An In dopant on a Sn site in TiSnS4 (space group Pnc2) (1/4 substitution) was studied in DFT-LDA (remark: doubtful: it includes the strain energy of another functional's geometry), where its substitution energy equals 0.0 eV.